Computed values

Compound	Symmetry	Case	Functional	Remark	Result
Zr₅WZn₂ intermetallic	I4/mmm, no. 139	(110) plane strained biaxially by -3%, remaining dimensions unchanged	HSE03+SOC	-	computed band gap 0.0 eV
indium gallium aluminum nitride (In₆GaAlN₈)	P3m1, no. 156	-	GFN1-xTB (tight binding)	-	bulk modulus 82 GPa
LaCdPS	R3̄m, no. 166	-	BEEF-vdW	without LO-TO splitting	highest zone-center phonon frequency 265 cm-1
Ir₃Pt₂Ag intermetallic	Cm, no. 8	-	SevenNet-0 (machine-learned potential)	-	bulk modulus 233 GPa
titanium niobium antimonide (TiNbSb)	Pnma, no. 62	-	vdW-DF3-opt1	doubtful: it includes the strain energy of another functional's geometry	energy relative to the I4mm structure -17.44 meV/atom
yttrium indium aluminum nitride (Y₃InAlN₅)	R3m, no. 160	-	DFT-PBEsol	-	mean electron effective mass 0.39 m_e
YScO4	Cm	-	DFT-PBEsol	-	bulk modulus 171 GPa
Ga₇N₂As₃Sb₂	R3m, no. 160	-	DFT-r2SCAN	-	volume 21 Å³/atom
Ba₂SnGeO₆	P4/mmm, no. 123	(001)-plane biaxial strain: -1.2%	optB86b-vdW	-	computed smallest direct gap 0.762 eV
CoAl₂SO₈	Cmmm, no. 65	(001)-plane biaxial strain: -1.6%	DFT-r2SCAN	doubtful: two programs disagree under PBEsol	energy relative to the unstrained cell 7.028 meV/atom
titanium iridium nickel boride (Ti₂Ir₄Ni₂B)	I4/mmm, no. 139	-	BEEF-vdW	-	formation energy -0.6 eV/atom
RhPdIn₂ intermetallic	P4/mmm, no. 123	initialized in form 1 of P4/mmm	DFT-HSE06	-	computed band gap 0.0 eV
Ga₂PN	Pmc2₁, no. 26	-	PET-OMAD-S+D3(BJ) (machine-learned potential)	-	shear modulus (Hill average) 67.48 GPa; Young's modulus (Hill average) 171.1 GPa; Poisson's ratio (Hill average) 0.268; Vickers hardness (empirical estimate) 10.19 GPa; longitudinal speed of sound in a polycrystal 6.438 km/s; transverse speed of sound in a polycrystal 3.627 km/s
In₄Al₃P₄As₃	R3m, no. 160	at 1 GPa	DFT-PBEsol	-	mean electron effective mass 0.08 m_e
Zr5Zn	P4/mmm	-	WC	-	formation energy -0.1 eV/atom
ZnMg₄Se₂Te₃	C2/m, no. 12	-	DFT-PBEsol	-	mean electron effective mass 0.22 m_e